Within hybrid DFT (HSE06), AlCa₂Pd₃ [R3̄m, no. 166] is found to have a volume per atom of 19.1 Å³ per atom.
SiZn₂ [P3̄m1, no. 164] was studied in DFT (r2SCAN), where its theoretical band gap equals 0.00 eV.
Hf3Mn2In [Cmmm] was studied in MACE-MPA-0 (machine-learned potential), where its Voigt–Reuss–Hill shear modulus equals 48.57 GPa, its E_Hill equals 125.0 GPa, its polycrystalline Poisson's ratio ν (Hill average) equals 0.287, its polycrystalline longitudinal sound velocity equals 3.720 km/s, its transverse acoustic velocity vT in polycrystalline form equals 2.033 km/s and its θD from elastic constants equals 258.0 K.
LaS₄Tl₂Y [P2/m, no. 10] was studied in DFT-PBEsol, where its static dielectric constant equals 24.4.
Within PET-MAD-S 1.6 (machine-learned potential), InSc₃Te₆Tl₂ [C2/m, no. 12] is found to have a volume per atom of 31.3 Å³ per atom.
CdHgSe₆Zn₄ [P3m1, no. 156] was studied in DFT-PBEsol, where its elastic stiffness constant C33 equals 113.2 GPa, its elastic stiffness constant C44 equals 17.87 GPa, its polycrystalline Poisson's ratio ν (Hill average) equals 0.336, its polycrystalline longitudinal sound velocity equals 3.825 km/s, its transverse acoustic velocity vT in polycrystalline form equals 1.899 km/s and its θD from elastic constants equals 219.0 K.
MgS₆Sr₅ [C2/m, no. 12] (uniaxial strain ε = -1.2% along [010]) was studied in PET-OMat-S (machine-learned potential) (remark: without LO-TO splitting), where its highest Γ-point phonon frequency equals 259 1/cm.
Within hybrid DFT (HSE06), CuSe₂Y [C2/m, no. 12] is found to have a theoretical minimum direct energy gap of 2.078 eV.
Measurements on SiC (P63mc) find a static permittivity of 9.7 (6H). moissanite-6H (silicon carbide) was studied in r2SCAN+D3(BJ), where its static dielectric constant equals 9.9.
BiO₂ (bismuth dioxide) [C2/c, no. 15] was studied in DFT-PBEsol (remark: doubtful: two programs disagree under PBEsol), where its κl,avg (300 K) equals 3.426 W/(m·K) and its direction-averaged lattice contribution to the thermal conductivity at 300 K with every element isotopically pure equals 3.427 W/(m·K).
Co₂CuTi₃ [P3̄m1, no. 164] was studied in DFT (LDA), where its DOS near EF (about ±0.2 eV) equals 1.316 states/eV per atom and its highest spin magnetic moment among all atomic sites equals 0.001 μ_B.
O₈PbSnSr₄ [C2/m, no. 12] was studied in SevenNet-0 (machine-learned potential), where its formation energy equals -2.23 eV per atom.